Calculated properties

WC run on D0a TiCu3, (100) face, 4.3 Å thin film finished: work function = 4.23 eV
HSE06 run on HfZrGa2 (I41md), (110) surface, 5.4 Å film finished: work function = 4.80 eV
r2SCAN run on Ni3Si4 (R-3m), (11-20) face, 5.4 Å thin film finished: work function = 4.96 eV
r2SCAN run on Fe2Pt2Pd5 (C2/m), (001) face, 7.8 Å thin film finished: work function = 4.46 eV
r2SCAN+rVV10 run on YMnFeGe2 (I-4m2), (100) face, 7.8 Å thin film finished: work function = 4.18 eV
PBEsol run on Sr2AgAl (P21/m), (010) face, 9.3 Å thin film finished: work function = 2.87 eV
LDA run on Si2C (disilicon carbide) (I-4m2), (100) face, 4.9 Å thin film finished: work function = 5.20 eV
rVV10 run on SrPtGe3 (I4mm), (100) face, 9.0 Å thin film finished: work function = 4.12 eV
AM05 run on HfNb11 (Cmmm), (010) surface, 13.9 Å film finished: work function = 4.07 eV
r2SCAN run on HfPd4Zn5 (P4/mmm), (101) face, 9.1 Å thin film finished: work function = 4.32 eV
r2SCAN+rVV10 run on Mg4In2N (I41/amd), (110) face, 4.6 Å thin film finished: work function = 3.78 eV
PBEsol run on Pd2NiGe4 (R-3m), (10-11) surface, 9.9 Å film finished: work function = 4.59 eV